DFT results

Within HSE06 hybrid DFT, K3AlTe3 in P21/c is found to have a theoretical min. direct gap of 3.13 eV, a theoretical fundamental gap including spin–orbit effects of 2.91 eV, a volumetric mass density of 3.15 g/cc and a formation energy with respect to competing phases of -51 meV per atom. Within r2SCAN meta-GGA, Hf5BN4 in I4/m is found to have a ratio of the second-largest to the largest principal plasma energy of 0.82, a solar absorption efficiency of a flat surface of 35 %, a T_vis (daylight, 10 nm thick film) of 64 %, a −ε1/ε2 at 633 nm of 1.27, a reflectance (633 nm) of 64 % and a reflectance contrast between polarisations at 633 nm of 5 points. Within r2SCAN meta-GGA, NTc₂ in P6₃/mmc is found to have an electrical resistivity due to phonon scattering at 300 K in the direction of highest conductivity (r²SCAN plus any spin-orbit coupling correction) of 23.18 μΩ-cm. InKTe₂ in I4/mcm was studied in G0W0 from r2SCAN (with r2SCAN's spin-orbit coupling added), where its theoretical G0W0+SOC direct band gap equals 2.45 eV and its theoretical offset of the smallest direct gap above the band gap in G0W0 with SOC equals 0.37 eV. Within HSE06 hybrid DFT, Ag2ZnSnTe4 in I-4 is found to have a theoretical min. direct gap of 0.84 eV. AsTeZr in Immm was studied in r2SCAN meta-GGA, where its thermal-conductivity-weighted median phonon mean free path at 300 K from r2SCAN BTE calculations equals 50.6 nm and its proportion of heat-carrying phonon scattering due to four-phonon interactions in an r2SCAN BTE calculation at 300 K equals 4.4 %. Within r2SCAN+rVV10, AgGaS₄Zn₂ in I4̄ is found to have a cell volume per atom of 20.2 Å³ per atom. Within r2SCAN meta-GGA, NbO₄Ru in C2/m (spin polarization neglected) is found to have a formation energy of -2.03 eV atom⁻¹. F₆MnRe in R3̄ was studied in r2SCAN+U (remark: without LO-TO splitting), where its top zone-centre optical mode equals 637 cm^-1. Cu3InTe4 in P-4m2 was studied in r2SCAN+rVV10, where its thermal-conductivity-weighted median phonon mean free path at 300 K from r2SCAN BTE calculations equals 57.9 nm and its proportion of heat-carrying phonon scattering due to four-phonon interactions in an r2SCAN BTE calculation at 300 K equals 24.2 %. F₂KMg₂NaO₁₀Si₄ in C2/m (window: 50 120) was studied in HSE06 hybrid DFT, where its ν of the strongest IR band within 50–120 cm⁻¹ at the HSE06 level equals 94 cm^-1, its intensity of the strongest IR band between 50 and 120 cm⁻¹ (HSE06) equals 98 km/mol per formula unit, its volume-normalized sum of IR mode intensities from 50 to 120 cm⁻¹ calculated with HSE06 equals 0.81 km/mol per Å³, its intensity of the strongest IR band between 50 and 120 cm⁻¹ relative to the total intensity of the whole IR spectrum (HSE06) equals 1 % and its ω_max(Γ) in HSE06 without LO-TO splitting equals 1155 cm^-1. Within r2SCAN, intrinsic part, bands filled at 300 K, HfScSi₂ in Amm2 is found to have a σSH (r2SCAN, spin ∥ spin current) of 349 ħ/e S/cm and an intrinsic spin Hall conductivity calculated with r²SCAN of -260 ħ/e S/cm.